DFT results

CuNiTeSe3O10 in No. 1 by r2SCAN+U+rVV10 -> magnetic moment per atom 0.0 μB/atom
α-ZnCl2 by hybrid DFT (HSE06) -> magnetic moment per atom 0.0 μB/atom
Sc3TiTa4C8 in R-3m by DFT (r2SCAN) -> magnetic moment per atom 0.0 μB/atom
Zr5ZnSn3 in No. 63 by DFT (r2SCAN) -> magnetic moment per atom 0.0 μB/atom